First-principles data

formula & case & method & remark & result \\
\hline
amorphous InGaO_x (In/Ga = 1/2) & O atom (of those within 4 Å) whose 1s level changes most at an O vacancy holding one H (charge -1; with two electrons trapped on metals) & LAK on r²SCAN geometries & such values missed their lab check; a learned potential made the glass; some sites may ionize in a larger cell; most sites are probably less stable than at charge +1 & average absolute ¹⁷O quadrupole coupling constant C_Q for 5 sites 4.34 MHz; smallest absolute ¹⁷O quadrupole coupling constant C_Q among 5 sites 2.59 MHz; ¹⁷O NMR quadrupolar coupling magnitude abs(C_Q), highest of 5 sites 5.85 MHz; standard deviation (1σ) of the magnitude of the ¹⁷O quadrupolar coupling constant C_Q over 5 sites 1.30 MHz \\
bare Al(111) surface & reaction RuO4 → RuO3* + O* (dissociative adsorption), periodic surface cell, 1.10 nm² & r²SCAN+rVV10 & other bonds change too; the saddle covers only a later part of the step & TS bond length of the Ru–O bond that is cleaved 2.42 angstrom; lower bound on the imaginary vibrational wavenumber of the transition state 111 cm⁻¹ \\